Q: What does GFN1-xTB (tight binding) give for Si7C3 (space group R3m) (remark: doubtful: it relaxed to a cell whose proportions differ from the given one's by over 8%)?
A: The softest optical mode frequency at q = 0 (negative if unstable) is 76.76 cm-1.